Calculations on Fe2Rh (space group P-3m1) with DFT (r2SCAN) yield a computed band gap of 0.00 eV.
With hybrid DFT (HSE06), we obtain for Cu4TiS4 (space group I-42m) a computed band gap of 2.38 eV.
With hybrid DFT (HSE06), we obtain for C15H18O4S (space group P-1) a computed band gap of 5.05 eV.
With hybrid DFT (HSE06), we obtain for Fr2Sb3 (space group Fmmm) a computed band gap of 0.61 eV.